DFT results

Calculations on MoO$_2$F$_2$* → MoOF$_2$* + O* on Mo(110) with 10.7 × 10¹⁴ O atoms/cm² present beforehand (1.12 nm² cell) with harmonic transition-state theory on RPBE//rev-vdW-DF2 (remark: the layer has a lower arrangement that the search missed; the barrier may be far too high, as the path may not begin at the reactant's lowest pose; the layer rearranges into a higher form than its reference, and a lower one may exist) yield a log10 of the reaction probability per collision from the gas (300 °C, if the layer doesn't block it) of -9.2.
Calculations on the reaction Ru(cymene)(chd)* → Ru(cyclo[CH2CHCHCHCHCH])(cymene)* + H* on Ru(10-15) precovered with 0.6 cymene per nm² (1.69 nm² cell, chd: 1,3-cyclohexadiene, cymene: p-cymene) with harmonic transition-state theory on r2SCAN+rVV10//rev-vdW-DF2 (remark: the same calculation in rev-vdW-DF2 missed its lab check on clean surfaces' barriers; the barrier may be far too high, as the path may not begin at the reactant's lowest pose; the layer rearranges into a higher form than its reference, and a lower one may exist; the search may have missed a lower arrangement of the layer; may be too fast, as any rise to the separated fragments isn't counted) yield a log10 of the reaction probability per collision from the gas (300 °C, if the layer doesn't block it) of 0.0.